Computed values

r2SCAN+rVV10 predicts that a gain peak (mostly the O-H stretch of hydrogen-bonded OH bonded to three Hf) in the infrared difference spectrum (after less before, reacting groups only, field normal to the surface, 20 cm-1 line width) of the step O-H* + O-MoO2Cl* → (O)2MoO2* + HCl (earlier: MoO2Cl2 binds at O-H and loses Cl as HCl) on hydroxylated m-HfO2(-111) with 2.3 terminal and 2.3 bridging OH groups per nm² (1.3 nm² cell) (remark: such values missed their lab check in r2SCAN+rVV10; other bonds also changed, which the equation doesn't show; the product may have lower forms) has a harmonic wavenumber of 3619 cm-1.
DD-PBE0 on HSE06 geometries gives a pair made of a missing N atom and Y on the Al site in wurtzite aluminium nitride (charge -1, spin 1, about Cs symmetry, nucleus: Al with 3 N at 1.90 to 1.95 Å, 2.91 Å from the atom with the most spin, mean of 2 alike) (remark: the ground state is unsure; the isotropic part lacks core polarization) an isotropic ²⁷Al hyperfine coupling a of 151 MHz and an axial ²⁷Al hyperfine coupling b (A∥ = a + 2b) of 9.09 MHz.